Computed values

At the DFT (PBEsol) level, BaPdO3 (P63mc) (+1.2% uniaxial strain along [11-20]) shows a static dielectric constant of 15.2.

At the r2SCAN meta-GGA level, InAl4Sb5 (Imm2) (+3% biaxial strain in the (001) plane) (remark: doubtful) shows a static dielectric constant of 13.0.

At the r2SCAN meta-GGA level, Rb2CdF2I2 (I4/mmm, no. 139) ((001) biaxial strain, ε = -1%) shows a static dielectric constant of 6.9.

According to DFT (PBEsol), PbCd3Se3Te (Pmm2, no. 25) ((010) biaxial strain, ε = +3%) has a static dielectric constant of 12.1.

At the r2SCAN meta-GGA level, CsRbTeF6 (P3, no. 143) ((0001) biaxial strain, ε = +1%) shows a static dielectric constant of 8.4.

At the r2SCAN meta-GGA level, Be2Zn3S4Se (I-4m2, no. 119) shows a static dielectric constant of 8.2.

According to DFT (PBEsol), Ag2ZnSiS2Se2 (C2, no. 5) (remark: doubtful) has a static dielectric constant of 10.6.

According to DFT (PBEsol), InScAl3N5 (R3m) (-2.4% uniaxial strain along [0001]) has a static dielectric constant of 10.5.